When Br on O's site in α-Al2O3 (R-3c) (net spin 2 μB at charge +3 and 1 μB at charge +2) is calculated with DD-r²SCAN (remark: one charge is never the lowest (negative U); the spin is unsure; from an extrapolated curve; such barriers missed their lab check, and real ones can be far lower), the classical hole capture barrier at charge +2 from the configuration coordinate diagram is 0.01 eV.
When perovskite BaTiO$_3$:Y,F (1 Y_Ti + 1 F_O per 8 f.u.) (most favorable arrangement found, cell and ions relaxed, space group P1, referred to pseudo-cubic axes a ≤ b ≤ c) is calculated with DFT (PBEsol) (remark: not checked against measurements), the unit-cell dimension a is 4.035 angstrom, the b is 4.054 angstrom, the length of lattice vector c is 4.063 angstrom, the formula unit volume V$_{fu}$ is 66.45 Å^3, the average M–X–M angle between connected octahedra is 171.7 ° and the maximum lattice angle deviation from 90° is 0.2 °.